Compound; Space group; Functional; Magnetic moment [Bohr magnetons per atom]
Nb4InAlC2; P-6m2, hexagonal; DFT-r2SCAN; 0.00
Tl3ZnCl5; I4/mcm, tetragonal; HSEsol; 0.00
ZrSe5; Cmcm, orthorhombic; r²SCAN+rVV10; 0.00
K3Ta(O2)4; I-42m, tetragonal; DFT-HSE06; 0.00
CaMg4Zn2; I4/mmm; DFT-r2SCAN; 0.00
Co7Pt; Fm-3m; DFT-PBEsol; 1.49
SrMn2P2; I4/mmm; DFT-r2SCAN; 0.00
CaZrNi2As2; P-3m1; DFT-r2SCAN; 0.00